ωB97X-D3(BJ) run on gaseous ZrCl(OMe)2, name: chlorodimethoxozirconium finished: Zr partial atomic charge (Hirshfeld) = 0.66 e, Cl partial atomic charge (Hirshfeld) = -0.27 e, net Hirshfeld charge per methoxo group = -0.20 e, net Hirshfeld spin population at the Zr site = 0.95, net Hirshfeld spin population at the Cl site = 0.02, Hirshfeld spin on each OCH3 ligand = 0.01
ωB97X-D3(BJ) run on gaseous ZrF(OH)2⁺, singlet, cation of: fluorodihydroxozirconium finished: Zr partial atomic charge (Hirshfeld) = 1.37 e, F partial atomic charge (Hirshfeld) = -0.21 e, Hirshfeld charge per hydroxo ligand = -0.08 e
ωB97X-D3(BJ) run on gaseous ZrO(OH)⁻, singlet, anion of: hydroxooxozirconium finished: Zr partial atomic charge (Hirshfeld) = -0.14 e, partial charge (Hirshfeld) of the lone O on central Zr = -0.57 e, charge on the hydroxy group from Hirshfeld population analysis = -0.30 e
ωB97X-D3(BJ) run on gaseous ZrCpBr⁻, quartet, anion of: bromo(cyclopentadienyl)zirconium (remark: a ground state's spin is unsure) finished: Zr partial atomic charge (Hirshfeld) = -0.03 e, charge on the Cp moiety from Hirshfeld population analysis = -0.56 e, Br partial atomic charge (Hirshfeld) = -0.42 e, net Hirshfeld spin population at the Zr site = 2.34, cyclopentadienyl ligand spin population from Hirshfeld analysis = 0.61, net Hirshfeld spin population at the Br site = 0.06
ωB97X-D3(BJ) run on gaseous Zr(NCO)(OMe)3, name: (isocyanato)trimethoxozirconium finished: Zr partial atomic charge (Hirshfeld) = 0.90 e, Hirshfeld charge on the isocyanato ligand = -0.34 e, net Hirshfeld charge per methoxo group = -0.19 e
ωB97X-D3(BJ) run on gaseous Zr(SH)3, name: tris(sulfanyl)zirconium finished: Zr partial atomic charge (Hirshfeld) = 0.46 e, stockholder (Hirshfeld) charge on each SH fragment = -0.15 e, net Hirshfeld spin population at the Zr site = 0.93, lowest Hirshfeld spin population on one sulfanyl ligand = 0.01, highest Hirshfeld spin population on one sulfanyl ligand = 0.04
ωB97X-D3(BJ) run on gaseous Zr(NH2)2(NMe2), name: diamido(dimethylamido)zirconium finished: Zr partial atomic charge (Hirshfeld) = 0.54 e, Hirshfeld charge per amido ligand = -0.20 e, Hirshfeld (stockholder) charge on the dimethylamido moiety = -0.13 e, net Hirshfeld spin population at the Zr site = 0.95, spin population per NH2 ligand (Hirshfeld) = 0.01, spin population (Hirshfeld) on N(CH3)2 = 0.02
ωB97X-D3(BJ) run on gaseous Zr(NH2)3⁺, singlet, cation of: triamidozirconium finished: Zr partial atomic charge (Hirshfeld) = 1.13 e, Hirshfeld charge per amido ligand = -0.04 e
ωB97X-D3(BJ) run on gaseous Zr(OEt)4⁻, doublet, anion of: tetraethoxozirconium (remark: the ion is at best metastable) finished: Zr partial atomic charge (Hirshfeld) = 0.55 e, least positive Hirshfeld charge on one ethoxo ligand = -0.39 e, most positive Hirshfeld charge on one ethoxo ligand = -0.38 e, net Hirshfeld spin population at the Zr site = 0.84, Hirshfeld spin population on each ethoxo ligand = 0.04
ωB97X-D3(BJ) run on gaseous Zr(NEt2)4⁺, doublet, cation of: tetrakis(diethylamido)zirconium finished: Zr partial atomic charge (Hirshfeld) = 0.64 e, least positive Hirshfeld charge on one diethylamido ligand = -0.02 e, most positive Hirshfeld charge on one diethylamido ligand = 0.39 e, net Hirshfeld spin population at the Zr site = 0.00, lowest Hirshfeld spin population on one diethylamido ligand = 0.03, highest Hirshfeld spin population on one diethylamido ligand = 0.94
ωB97X-D3(BJ) run on gaseous ZrCl3(O2CH)⁻, doublet, anion of: trichloro(formato)zirconium finished: Zr partial atomic charge (Hirshfeld) = 0.41 e, minimum Hirshfeld atomic charge q(Cl) = -0.36 e, max. Hirshfeld charge on one Cl atom = -0.33 e, Hirshfeld charge on the formato ligand = -0.39 e, net Hirshfeld spin population at the Zr site = 0.80, lowest Hirshfeld spin population on a single Cl atom = 0.02
ωB97X-D3(BJ) run on gaseous Zr(NMe2)2⁺, doublet, cation of: bis(dimethylamido)zirconium finished: Zr partial atomic charge (Hirshfeld) = 0.81 e, Hirshfeld charge per dimethylamido ligand = 0.09 e, net Hirshfeld spin population at the Zr site = 0.93, spin population per NMe2 group (Hirshfeld) = 0.04
ωB97X-D3(BJ) run on gaseous ZrF(NMe2)2, name: bis(dimethylamido)fluorozirconium finished: Zr partial atomic charge (Hirshfeld) = 0.57 e, F partial atomic charge (Hirshfeld) = -0.32 e, Hirshfeld charge per dimethylamido ligand = -0.13 e, net Hirshfeld spin population at the Zr site = 0.95, net Hirshfeld spin population at the F site = 0.01, spin population per NMe2 group (Hirshfeld) = 0.02
ωB97X-D3(BJ) run on gaseous Zr(OMe)3, name: trimethoxozirconium finished: Zr partial atomic charge (Hirshfeld) = 0.67 e, net Hirshfeld charge per methoxo group = -0.22 e, net Hirshfeld spin population at the Zr site = 0.96, Hirshfeld spin on each OCH3 ligand = 0.01
ωB97X-D3(BJ) run on gaseous ZrCl3(NH2), name: amidotrichlorozirconium finished: Zr partial atomic charge (Hirshfeld) = 0.67 e, Hirshfeld charge on each Cl atom = -0.19 e, Hirshfeld fragment charge of the amide (NH2) ligand = -0.10 e
ωB97X-D3(BJ) run on gaseous ZrF4⁻, doublet, anion of: zirconium tetrafluoride finished: Zr partial atomic charge (Hirshfeld) = 0.47 e, Hirshfeld charge on each F atom = -0.37 e, net Hirshfeld spin population at the Zr site = 0.91, integrated spin density on each F atom (Hirshfeld partitioning) = 0.02
ωB97X-D3(BJ) run on gaseous ZrCp(NH2)3, name: triamido(cyclopentadienyl)zirconium finished: Zr partial atomic charge (Hirshfeld) = 0.63 e, charge on the Cp moiety from Hirshfeld population analysis = -0.02 e, Hirshfeld charge per amido ligand = -0.20 e
ωB97X-D3(BJ) run on gaseous ZrH2⁻, doublet, anion of: zirconium dihydride finished: Zr partial atomic charge (Hirshfeld) = -0.45 e, Hirshfeld charge on each H atom = -0.27 e, net Hirshfeld spin population at the Zr site = 1.00, integrated spin density on each H atom (Hirshfeld partitioning) = 0.00
ωB97X-D3(BJ) run on gaseous ZrMeF2⁺, singlet, cation of: difluoro(methyl)zirconium finished: Zr partial atomic charge (Hirshfeld) = 1.36 e, charge on the methyl ligand from Hirshfeld population analysis = 0.01 e, Hirshfeld charge on each F atom = -0.18 e
ωB97X-D3(BJ) run on gaseous ZrF3Cl⁺, doublet, cation of: chlorotrifluorozirconium finished: Zr partial atomic charge (Hirshfeld) = 1.19 e, Hirshfeld charge on each F atom = -0.20 e, Cl partial atomic charge (Hirshfeld) = 0.40 e, net Hirshfeld spin population at the Zr site = 0.03, integrated spin density on each F atom (Hirshfeld partitioning) = 0.00, net Hirshfeld spin population at the Cl site = 0.96
ωB97X-D3(BJ) run on gaseous Zr(CH2tBu)Cl3⁻, doublet, anion of: trichloro(neopentyl)zirconium finished: Zr partial atomic charge (Hirshfeld) = 0.38 e, Hirshfeld charge on the neopentyl ligand = -0.36 e, Hirshfeld charge on each Cl atom = -0.35 e, net Hirshfeld spin population at the Zr site = 0.82, Hirshfeld spin population on the neopentyl ligand = 0.06, integrated spin density on each Cl atom (Hirshfeld partitioning) = 0.04
ωB97X-D3(BJ) run on gaseous ZrF3(OH)⁻, doublet, anion of: trifluoro(hydroxo)zirconium finished: Zr partial atomic charge (Hirshfeld) = 0.44 e, Hirshfeld charge on each F atom = -0.38 e, charge on the hydroxy group from Hirshfeld population analysis = -0.33 e, net Hirshfeld spin population at the Zr site = 0.90, integrated spin density on each F atom (Hirshfeld partitioning) = 0.03, Hirshfeld ρ_s(OH ligand) = 0.04
ωB97X-D3(BJ) run on gaseous ZrCl4(PMe3)⁻, doublet, anion of: tetrachloro(trimethylphosphine)zirconium finished: Zr partial atomic charge (Hirshfeld) = 0.29 e, minimum Hirshfeld atomic charge q(Cl) = -0.39 e, max. Hirshfeld charge on one Cl atom = -0.31 e, Hirshfeld charge on the trimethylphosphine ligand = 0.06 e, net Hirshfeld spin population at the Zr site = 0.75, lowest Hirshfeld spin population on a single Cl atom = 0.03
ωB97X-D3(BJ) run on gaseous Zr(OEt), name: ethoxozirconium finished: Zr partial atomic charge (Hirshfeld) = 0.15 e, Hirshfeld charge of the OEt ligand = -0.15 e, net Hirshfeld spin population at the Zr site = 1.00, ethoxy group spin population (Hirshfeld) = 0.00
ωB97X-D3(BJ) run on gaseous ZrCl⁻, triplet, anion of: zirconium monochloride finished: Zr partial atomic charge (Hirshfeld) = -0.60 e, Cl partial atomic charge (Hirshfeld) = -0.40 e, net Hirshfeld spin population at the Zr site = 1.95, net Hirshfeld spin population at the Cl site = 0.05
ωB97X-D3(BJ) run on gaseous Zr(OMe)4(NH3), name: amminetetramethoxozirconium finished: Zr partial atomic charge (Hirshfeld) = 0.78 e, minimum q_Hirshfeld among the OMe ligands = -0.26 e, maximum methoxo ligand charge (Hirshfeld) = -0.22 e, net charge on the ammine ligand from Hirshfeld population analysis = 0.24 e
ωB97X-D3(BJ) run on gaseous Zr(SMe)4, name: tetrakis(methanethiolato)zirconium finished: Zr partial atomic charge (Hirshfeld) = 0.42 e, Hirshfeld charge on each methanethiolato ligand = -0.10 e
ωB97X-D3(BJ) run on gaseous ZrCl2(OMe), name: dichloro(methoxo)zirconium finished: Zr partial atomic charge (Hirshfeld) = 0.62 e, Hirshfeld charge on each Cl atom = -0.23 e, Hirshfeld charge of the OMe group = -0.15 e, net Hirshfeld spin population at the Zr site = 0.96, integrated spin density on each Cl atom (Hirshfeld partitioning) = 0.01, sum of Hirshfeld atomic spin populations over the methoxo ligand = 0.01
ωB97X-D3(BJ) run on gaseous ZrMe4⁻, doublet, anion of: tetramethylzirconium finished: Zr partial atomic charge (Hirshfeld) = 0.47 e, Hirshfeld partial charge on each Me ligand = -0.37 e, net Hirshfeld spin population at the Zr site = 0.82, Hirshfeld spin population on each methyl ligand = 0.04
ωB97X-D3(BJ) run on gaseous ZrCl3(acac)⁺, doublet, cation of: (acetylacetonato)trichlorozirconium finished: Zr partial atomic charge (Hirshfeld) = 0.68 e, Hirshfeld charge on each Cl atom = -0.12 e, Hirshfeld charge of the acetylacetonate ligand = 0.70 e, net Hirshfeld spin population at the Zr site = 0.01, integrated spin density on each Cl atom (Hirshfeld partitioning) = 0.01, Hirshfeld spin population on the acetylacetonato ligand = 0.98
ωB97X-D3(BJ) run on gaseous Zr(OH)3, name: trihydroxozirconium finished: Zr partial atomic charge (Hirshfeld) = 0.68 e, Hirshfeld charge per hydroxo ligand = -0.23 e, net Hirshfeld spin population at the Zr site = 0.96, integrated spin density per hydroxyl ligand (Hirshfeld partitioning) = 0.01
ωB97X-D3(BJ) run on gaseous Zr(OMe)4(CO), name: carbonyltetramethoxozirconium finished: Zr partial atomic charge (Hirshfeld) = 0.81 e, minimum q_Hirshfeld among the OMe ligands = -0.23 e, maximum methoxo ligand charge (Hirshfeld) = -0.22 e, CO ligand charge (Hirshfeld) = 0.11 e